| Formula | Symmetry | Functional | Remark | ΔHf [eV atom⁻¹] |
|---|---|---|---|---|
| Sn4SiGe3 | P3m1 | HSE06 | - | 0.07 |
| MnFe3Au2C2 | Pm | PBEsol | - | 0.01 |
| RuPdO2 | R-3m | r²SCAN | - | -0.69 |
| CuAg | Pmmn | HSE06 | - | 0.10 |
| MgLa2SiO6 | R-3 | MACE-MPA-0 (machine-learned potential) | - | -3.30 |
| MgTlO6I | P312 | r²SCAN | - | -1.09 |
| AuBiOS | Cmme | LDA | doubtful: it includes the strain energy of another functional's geometry | -0.80 |
| RbTlS5 | Cm | PBEsol | - | -0.38 |
| LiNaAlGaS4 | I-4 | WC | - | -1.16 |
| Y5InN6 | P2/m | LDA | doubtful: it includes the strain energy of another functional's geometry | -1.79 |
| Ra2ZrTiO6 | Fm-3m | r2SCAN+D3(BJ) | - | -3.46 |
| ordered PbS0.75Te0.25 | Amm2 | r²SCAN | - | -0.61 |